Computed values

compound, space group, system, functional, remark, result, experimental value
ordered MgSe₀.₈S₀.₂, "Immm, #71", N_S center, r²SCAN with HSE06 band edges, further charges may be stable, 0–0 transition energy for electron capture starting from charge state 0 2.53 eV; Franck–Condon shift for electron capture at charge 0 0.88 eV; average phonon energy for electron capture in charge state 0 29 meV; lower limit on the Huang–Rhys factor for electron capture by a center of charge 0 30.3; classical barrier for nonradiative electron capture in the 0 charge state 0.77 eV; emission peak energy for radiative electron capture in charge state 0 1.65 eV, -
GeₓMg₁₋ₓTe (x = 0.756), "R3m, #160", random substitutional alloy, r²SCAN+rVV10, -, volume per atom 27 Å3/atom, -
Fe₅Ni₇ (001), "C2/m, #12", "FeNi₂-terminated, with FeNi₂ and Fe₂Ni beneath", r2SCAN, -, work function Φ 4.7 eV, -
ZnO₁₋ₓTeₓ (x = 0.021), "P6₃mc, #186", random substitutional alloy, r2SCAN, -, ΔH_f -1.6 eV atom⁻¹, -
calcite-type NaNO₃ (101̄1), -, "terminated by a half-occupied layer of NaO₂, with NO beneath, from the bulk band edges", r2SCAN, -, CBM depth below vacuum 3.0 eV, -
SiSe₂, "I4̄2d, #122", As_Se center, r²SCAN+rVV10 with HSE06 band edges, -, "PL FWHM (300 K, electron capture, initial charge 0) 0.34 eV", -
tetradymite Bi₂Te₂S, -, "V_S⁰ center, S-rich", r²SCAN+rVV10, -, ΔE_f without atomic relaxation 2.27 eV; ΔM_net 0.0 μ_B, -
Mn₂RuSi (111), "F4̄3m, #216", "terminated by a half-occupied layer of Mn, with Si beneath and, on the other side, terminated by a half-occupied layer of Mn, with Mn and Ru beneath", r2SCAN, -, average surface energy 1.82 J m⁻²; mean surface stress (f_xx + f_yy)/2 (tension positive) 1.9 N/m, -
Ba3SrNb2O9, P63/m, -, r2SCAN, -, closest Nb–O contact distance 1.89 Å; closest Sr–O contact distance 2.45 Å; closest Ba–O contact distance 2.69 Å, -
Cr₂SnTeO₈ (112), "Cmmm, #65", "terminated by 4 O, with Cr₂SnTe beneath, from the bulk band edges", r²SCAN+U, -, valence band maximum below the vacuum level 6.8 eV, -
Sr₂Fe₂OSe₂F₂ (001), "I4/mmm, #139", "terminated by a half-occupied layer of Se, with Fe₂O beneath, from the bulk band edges", r2SCAN, -, valence band maximum below the vacuum level 5.5 eV, -
Mg₂Cd₃TeS₄, "I4̄m2, #119", V_Te center, r²SCAN+rVV10 with HSE06 band edges, -, "ZPL position for hole capture by a center of charge -1 1.07 eV; relaxation energy E_rel (hole capture, initial charge -1) 0.42 eV; mean phonon energy E_ph for capture of a hole by the -1 charge state 23 meV; classical hole capture barrier (q = -1) 0.25 eV; PL peak position for radiative hole capture by the -1 charge state 0.65 eV; emission bandwidth at room temperature for hole capture by a center of charge -1 0.36 eV", -
laurite (RuS₂), -, V_Ru center, HSE06, -, acceptor ionization energy (0/-) 0.82 eV; (0/-) defect level below the bottom of the conduction band 0.91 eV; (-/2-) defect level above the top of the valence band 1.11 eV; (-/2-) defect level below the bottom of the conduction band 0.62 eV, -
alpha-GeTe, -, B_Te center, r²SCAN+rVV10 with HSE06 band edges, -, acceptor ionization energy (0/-) 0.00 eV; (0/-) defect level below the bottom of the conduction band 0.72 eV; (-/2-) defect level above the top of the valence band 0.00 eV; (-/2-) defect level below the bottom of the conduction band 0.72 eV; (2-/3-) defect level above the top of the valence band 0.01 eV; (2-/3-) defect level below the bottom of the conduction band 0.72 eV, -
La₃Mg₂Au₃Sn (011), "Amm2, #38", "terminated by a half-occupied layer of La, with La and Au beneath and, on the other side, terminated by a half-occupied layer of La, with Au beneath", r2SCAN, -, average surface energy 1.04 J m⁻²; mean surface stress (f_xx + f_yy)/2 (tension positive) 0.6 N/m, -
orthorhombic Cu₂ZnSiS₄, -, Cu_Zn center, r²SCAN with HSE06 band edges, -, acceptor ionization energy (0/-) 0.14 eV; (0/-) defect level below the bottom of the conduction band 2.53 eV, -
AlPSe, "C2/m, #12", -, r²SCAN+rVV10, -, interlayer d-spacing of the bulk 5.72 Å; closest atomic contact between neighboring layers 3.81 Å, -
Al₅As₃S₃, "Pmm2, #25", "As_Al center, site 1a at 0 0 0", r²SCAN with HSE06 band edges, further charges may be stable, 0–0 transition energy for electron capture starting from charge state +1 1.26 eV; Franck–Condon shift for electron capture at charge +1 0.23 eV; average phonon energy for electron capture in charge state +1 36 meV; lower limit on the Huang–Rhys factor for electron capture by a center of charge +1 6.3; classical barrier for nonradiative electron capture in the +1 charge state 1.16 eV; emission peak energy for radiative electron capture in charge state +1 1.03 eV, -
Ba2Ag2NiO2Se2, I4/mmm, "(105) surface, ending in half a plane of O over Ag, from the bulk band edges", r2SCAN, -, CBM depth below vacuum 3.5 eV, -
Hf2Ti2C3, C2/m, "(100) surface, ending in Hf over Ti and, on the other side, ending in C over Hf", r2SCAN, -, average surface energy 3.31 J m⁻²; mean surface stress (f_xx + f_yy)/2 (tension positive) -1.2 N/m, -
rock-salt ZnO (210), "Fm3̄m, #225", "terminated by a half-occupied layer of ZnO, with ZnO beneath, from the bulk band edges", r2SCAN, -, valence band maximum below the vacuum level 5.4 eV, ZnO (P63mc): ionisation energy 8 eV (approximate)
ordered In₀.₈₇₅Al₀.₁₂₅As, "F4̄3m, #216", "V_In⁰ center, site 4a at 0 0 0, In-rich", r²SCAN+rVV10, -, ΔE_f without atomic relaxation 4.37 eV, -
GeS₂, "I4̄2d, #122", Geᵢ center, HSE06, -, (2+/0) defect level above the top of the valence band 1.87 eV; (2+/0) defect level below the bottom of the conduction band 1.83 eV; (0/2-) defect level above the top of the valence band 2.75 eV; (0/2-) defect level below the bottom of the conduction band 0.95 eV, -
SrNiRhSn₂, "P4/nmm, #129", "Ni/Rh site exchange, charge: 0", r2SCAN, -, E_f (close antisite pair) 0.45 eV, -
VP₅O₁₅, "P2₁/m, #11", -, r²SCAN+rVV10, -, layer exfoliation energy 17.2 meV/Å²; energy per atom required to isolate a layer from the bulk 28 meV per atom; IE (monolayer) 8.58 eV; electron affinity (EA) of a single layer 8.35 eV, -
ZnAu₂F₈ (001), "P2₁/c, #14", "F-terminated, with F and Au beneath", r2SCAN, -, occupied surface-state energy relative to the VBM 0.28 eV; direction-averaged surface stress (tensile positive) -0.4 N/m, -
Y₂NiIr₄Si₃ (112), "P4̄m2, #115", "IrSi-terminated, with Y₂NiIr₂Si beneath", r2SCAN, -, "Ir surface-atom displacement along the outward normal, referenced to the slab center -0.23 Å; Si surface-atom displacement along the outward normal, referenced to the slab center -0.09 Å", -
NaCa₂Si₃O₈(OH), "P1̄, #2", "Ho_Ca center, site 2i at 0.36 0.42 0.15", r²SCAN with HSE06 band edges, further charges may be stable; 4f levels left out, (+/-) defect level above the top of the valence band 6.17 eV; (+/-) defect level below the bottom of the conduction band 0.59 eV, -
IrIn₃ (111), "P4₂/mnm, #136", "In-terminated, with 2 In beneath", r2SCAN, -, work function Φ 4.3 eV, -
Os₂Si₃, "Pbcn, #60", "In_Si center, site 8d at 0.13 0.4 0.4, in the growth that favours it most", r²SCAN with HSE06 band edges, -, formation energy at the VBM for charge state 0 1.90 eV; formation energy at the VBM for charge state -1 1.91 eV, -
smirnite (Bi₂O₂(TeO₃)), -, Fe_Te center, r²SCAN+rVV10 with HSE06 band edges, -, "ZPL position for hole capture by a center of charge -2 2.08 eV; relaxation energy E_rel (hole capture, initial charge -2) 0.78 eV; mean phonon energy E_ph for capture of a hole by the -2 charge state 52 meV; classical hole capture barrier (q = -2) 0.54 eV; PL peak position for radiative hole capture by the -2 charge state 1.30 eV; emission bandwidth at room temperature for hole capture by a center of charge -2 0.54 eV", -
AgMg2InSe4, Cm, "Ag on Mg's site, site 2a at 0.23 0 0.58", r²SCAN+rVV10 with HSE06 band edges, further charges may be stable, unpaired electron number in the q = 0 state 1; unpaired electron number in the q = -1 state 0.00, -